DFT results

We ran a mean-field microkinetic model on r²SCAN+rVV10//rev-vdW-DF2 (worse than guessing on published processes) on thermal ALD of Ru on Ru(0001) from Ru(chd)(CO)3, then CH3CH2I, then H2 (doses: 10 Pa for 2 s then 100 Pa for 10 s then 100 Pa for 10 s, with 5 s purges, chd: 1,3-cyclohexadiene) (remark: this model missed its lab check; the model has no sink for the precursor's carbon, so any that stays limits growth; unlimited, CVD-like growth from an endless supply of gas, with solid C favoured) and found that its net Ru GPC at 200 °C is 39 atoms/nm², its net Ru GPC at 300 °C is 1600 atoms/nm² and its net Ru GPC at 400 °C is 120000 atoms/nm².